Simulation summary

Task: estimate the EAM (force field) result for Co5Al (P4/mmm) (remark: doubtful: it relaxed to a cell whose proportions differ from the given one's by over 8%; without LO-TO splitting).
Answer: highest zone-center phonon frequency 312 cm-1